compound, symmetry, case, method, remark, result
B3 aluminium arsenide, -, "Se_As defect, charge +1, atom: Al with 3 As at 2.44 Å and 1 Se at 2.55 Å, 2.6 Å from the defect", r2SCAN meta-GGA, -, QTAIM atomic charge of Al in the ground state 2.00 e; Al Bader charge variation ΔQ with respect to the perfect lattice 0.01 e
tungsten silicide, I4/mmm, "Fe_Si defect, rich limits set by the pure elements or spontaneous vacancies, ignoring other compounds", RPBE on r2SCAN geometries, not checked against measurements; may not be converged with the cell's size, heat of solution of bulk iron at the W-rich limit 1.10 eV; heat of solution of bulk iron at the Si-rich limit 1.55 eV